{"formula": "Sc₆SiSe₃S₂", "sg": "C2/m", "xc": "PET-OMAD-S (machine-learned potential)", "remark": "without LO-TO splitting", "highest Γ-point phonon frequency [cm^-1]": 384}
{"formula": "In₄Ag₄Se₃S₅", "sg": "P1", "xc": "PBEsol", "enthalpy of formation [eV per atom]": -0.40}
{"formula": "InZnZr₂(110)", "sg": "P4/mmm", "case": "film thickness 4.3 Å", "xc": "LDA", "work function φ [eV]": 3.45}
{"formula": "SnTl₂SrCl₆", "sg": "R3", "case": "neutral point defect Sr_Tl (site 2 of 2), 30-atom host supercell, chemical potentials taken from the elemental phases", "xc": "PBEsol", "formation enthalpy [eV]": -2.50}
{"formula": "Ti₄ZrSe₁₀", "sg": "P3̄m1", "case": "neutral point defect V_Se (site 2 of 5), supercell size: 45 atoms", "xc": "HSE06+D3(BJ)", "DOS within ~0.4 eV of EF [states/eV per atom]": 0.277}
{"formula": "Fe₄Cs₂SbP₃", "sg": "Amm2", "xc": "AM05", "remark": "doubtful: it includes the strain energy of another functional's geometry", "enthalpy of formation [eV per atom]": -0.38}
{"formula": "Ga₅RhZr₃(101̄0)", "sg": "P6̄2m", "case": "film thickness 11.4 Å", "xc": "PBEsol", "DOS within ~0.2 eV of EF [states/eV per atom]": 0.322}
{"formula": "AlPd₇Ge₂(100)", "sg": "I4/mmm", "case": "film thickness 4.0 Å", "xc": "r²SCAN", "DOS within ~0.2 eV of EF [states/eV per atom]": 0.484}